Calculated properties

Within DD-RSH-CAM, an As atom occupying an O lattice site in Pb2ZrTiO6 [No. 160] (at the 9b position, nearest neighbors 1 Zr, 1 Ti and 1 Pb, mean distance 2.19 Å) is found to have a r_min(As–O), charge state q = +7 of 1.68 Å and an As off-site displacement, q = +7 of 2.65 Å.